Simulation summary

compound & system & theory & remark & result \\
\hline
freestanding (112)-oriented tetragonal ZrO₂ (P42/nmc) thin film with a thickness of 8 cation layers & 3.6 × 3.6 × 5.2 Å cell setting, -3% equibiaxial strain, adsorbate-free & r2SCAN+rVV10 & not checked against measurements; it may have no barrier to the lower form; only metastable & distance between cation planes 1 and 2, counting inward from the surface (average of top and bottom faces) 1.637 Å; distance between cation planes 2 and 3, counting inward from the surface (average of top and bottom faces) 1.973 Å; distance between cation planes 3 and 4, counting inward from the surface (average of top and bottom faces) 1.907 Å; distance between cation planes 4 and 5, counting inward from the surface (average of top and bottom faces) 1.839 Å \\
free-standing HfO₂ slab (parent phase: polar orthorhombic Pca21, orientation: (001), cation layers: 6) & polar axis c, in-plane lattice relaxed, with areas as cut, with 1 × (OH⁻ added on the positive face and H⁺ added on the negative face) per 26 Å² cell & r2SCAN+rVV10 & not checked against measurements & interplanar spacing of cation planes 1 and 2, indexed from the surface the polarization points toward 2.420 Å; interplanar spacing of cation planes 2 and 3, indexed from the surface the polarization points toward 2.514 Å; interplanar spacing of cation planes 3 and 4, indexed from the surface the polarization points toward 2.510 Å; interplanar spacing of cation planes 4 and 5, indexed from the surface the polarization points toward 2.535 Å; interplanar spacing of cation planes 5 and 6, indexed from the surface the polarization points toward 2.489 Å \\
isolated slab of 6 cation layers cleaved from bulk rutile TiO₂ (P42/mnm) along the (100) plane & 2×2 surface supercell (54 Å²), each surface carrying 2 additional O as peroxo species & r2SCAN+rVV10 & not checked against measurements & distance between cation planes 1 and 2, counting inward from the surface (average of top and bottom faces) 2.276 Å; distance between cation planes 2 and 3, counting inward from the surface (average of top and bottom faces) 2.326 Å; distance between cation planes 3 and 4, counting inward from the surface (average of top and bottom faces) 2.273 Å \\
a free-standing (011) film of 7 cation layers cut from polar orthorhombic (Pca21) Hf0.5Zr0.5O2 & polar axis c, Hf and Zr in alternate planes, bare & r2SCAN+rVV10 & not checked against measurements; it may have no barrier to the lower form; only metastable & interplanar spacing of cation planes 1 and 2, indexed from the surface the polarization points toward 1.346 Å; interplanar spacing of cation planes 2 and 3, indexed from the surface the polarization points toward 2.045 Å; interplanar spacing of cation planes 3 and 4, indexed from the surface the polarization points toward 1.736 Å; interplanar spacing of cation planes 4 and 5, indexed from the surface the polarization points toward 1.772 Å; interplanar spacing of cation planes 5 and 6, indexed from the surface the polarization points toward 1.926 Å; interplanar spacing of cation planes 6 and 7, indexed from the surface the polarization points toward 1.522 Å \\
freestanding corundum-type Ga₂O₃ (α phase, R-3c) nanosheet with (10-10) faces and a thickness of 6 cation layers & indices defined for lattice constants 5.0, 5.0, 13.4 Å, nothing adsorbed & r2SCAN+rVV10 & not checked against measurements & distance between cation planes 1 and 2, counting inward from the surface (average of top and bottom faces) 0.978 Å; distance between cation planes 2 and 3, counting inward from the surface (average of top and bottom faces) 1.746 Å; distance between cation planes 3 and 4, counting inward from the surface (average of top and bottom faces) 1.232 Å \\
free-standing (110) film of 11 cation layers cut from zinc blende (F-43m) ZnO & indices defined for lattice constants 4.5, 4.5, 4.5 Å, nothing adsorbed & r2SCAN+rVV10 & not checked against measurements & distance between cation planes 1 and 2, counting inward from the surface (average of top and bottom faces) 1.325 Å; distance between cation planes 2 and 3, counting inward from the surface (average of top and bottom faces) 1.679 Å; distance between cation planes 3 and 4, counting inward from the surface (average of top and bottom faces) 1.575 Å; distance between cation planes 4 and 5, counting inward from the surface (average of top and bottom faces) 1.619 Å; distance between cation planes 5 and 6, counting inward from the surface (average of top and bottom faces) 1.602 Å \\
a free-standing (110) film of 9 cation layers cut from rock salt (Fm-3m) AlN & bare & r2SCAN+rVV10 & not checked against measurements & distance between cation planes 1 and 2, counting inward from the surface (average of top and bottom faces) 1.203 Å; distance between cation planes 2 and 3, counting inward from the surface (average of top and bottom faces) 1.550 Å; distance between cation planes 3 and 4, counting inward from the surface (average of top and bottom faces) 1.379 Å; distance between cation planes 4 and 5, counting inward from the surface (average of top and bottom faces) 1.438 Å \\
a free-standing (110) film of 7 cation layers cut from zinc blende (F-43m) GaN & indexed on a 4.5 × 4.5 × 4.5 Å cell, bare & r2SCAN+rVV10 & not checked against measurements & distance between cation planes 1 and 2, counting inward from the surface (average of top and bottom faces) 1.341 Å; distance between cation planes 2 and 3, counting inward from the surface (average of top and bottom faces) 1.650 Å; distance between cation planes 3 and 4, counting inward from the surface (average of top and bottom faces) 1.577 Å \\
a free-standing (10-10) film of 12 cation layers cut from α (corundum, R-3c) Al2O3 & indexed on a 4.8 × 4.8 × 13.0 Å cell, with 6 H2O taken up on each face per 62 Å² cell & r2SCAN+rVV10 & not checked against measurements & distance between cation planes 1 and 2, counting inward from the surface (average of top and bottom faces) 1.404 Å; distance between cation planes 2 and 3, counting inward from the surface (average of top and bottom faces) 1.353 Å; distance between cation planes 3 and 4, counting inward from the surface (average of top and bottom faces) 1.380 Å; distance between cation planes 4 and 5, counting inward from the surface (average of top and bottom faces) 1.367 Å; distance between cation planes 5 and 6, counting inward from the surface (average of top and bottom faces) 1.375 Å; distance between cation planes 6 and 7, counting inward from the surface (average of top and bottom faces) 1.368 Å \\